Within r2SCAN+rVV10, the reaction O-Hf(NEtMe)3* + H2 → O-HfH(NEtMe)2* + HNEtMe (co-reactant's ligand exchange; following O-H* + Hf(NEtMe)4 → O-Hf(NEtMe)3* + HNEtMe; the grafted Hf is bonded to one O and one OH of the surface) on α-cristobalite SiO2(101) with 4.9 single silanols per nm² (1.63 nm² cell) (remark: this method missed its lab check on barriers; a lower path may exist) is found to have an activation barrier (from the adsorbed state) of 1.03 eV, a transition-state energy (relative to the separated reactants) of 0.94 eV, a reverse barrier (from the adsorbed products) of 0.50 eV and an overall barrier (largest rise from any state to a later one, desorption included) of 1.19 eV.

Within r2SCAN+rVV10, the etch step (*N)2(*NH)ZrF + HF(g) + H2O(g) → (*N)2ZrF2···*NH2 + H2O(g) (HF adding across the Zr-N back bond (to *NH), with H2O as the proton's relay; Zr in place of the reacting Si atom; the site also has a dative bond to *NH) on β-Si3N4(0001) with NH2 and NH coverages of 6.0 and 6.0 nm⁻² (periodic slab with a lateral area of 1.50 nm²) (remark: this method missed its lab check on barriers) is found to have an activation barrier (from the adsorbed state) of 0.42 eV, a transition-state energy (relative to the separated reactants) of -0.99 eV and a reverse barrier (from the adsorbed products) of 1.19 eV.

The reaction Si-H* + Ru(dmbd)(CO)3 → Si-Ru(CO)3(dmbd·H)* (Ru(dmbd)(CO)3 = tricarbonyl(2,3-dimethylbutadiene)ruthenium) on H-passivated Si(100)-2×1 with each dimer atom bonded to one H (lateral cell area: 1.18 nm²) was studied in r2SCAN+rVV10 (remark: this method missed its lab check on barriers; the saddle may be that of another motion), where its activation barrier (from the adsorbed state) equals 1.47 eV and its transition-state energy (relative to the separated reactants) equals 0.91 eV.

Within ωB97M-V//r2SCAN+rVV10, the reaction SbH3(g) → SbH2* + H* (dissociative adsorption; SbH2 goes to the Ge atom and H to the Si atom) at the two atoms of one dimer (bare Si and bare Ge) on hydrogen-passivated (2×1) reconstruction of the silicon (001) surface, outside the reaction site (2.36 nm² slab cell) (remark: r2SCAN+rVV10 missed its lab check on barriers) is found to have an activation barrier (from the adsorbed state) of 0.51 eV, a transition-state energy (relative to the separated reactants) of -0.41 eV and a reverse barrier of 2.24 eV.

The reaction O-H* + Hf(NEtMe)4 → O-Hf(NEtMe)3* + HNEtMe (first ligand exchange) on hydroxylated monoclinic HfO2(-111), with 2.3 terminal OH and 2.3 bridging OH per nm² (1.31 nm² cell) was studied in RPBE//r2SCAN+rVV10 (remark: r2SCAN+rVV10 missed its lab check on barriers; a lower path may exist), where its activation barrier (from the adsorbed state) equals 0.21 eV, its transition-state energy (relative to the separated reactants) equals 1.73 eV and its reverse barrier (from the adsorbed products) equals 0.86 eV.